Computed values

Nb2Ca4Se9 (P63/m, no. 176)
functional: MACE-MPA-0 (machine-learned potential)
volume: 29 Å³ per atom

CuBeGe2As4 (I-42m, no. 121)
functional: PET-OMat-S (machine-learned potential)
volume: 21 Å³ per atom

Fe2BaPAs (I4mm, no. 107), [100] axis strained uniaxially by +1.5%
functional: HSE06
volume: 18 Å³ per atom

Ba4TeO3 (Pm-3m, no. 221)
functional: r2SCAN
volume: 29 Å³ per atom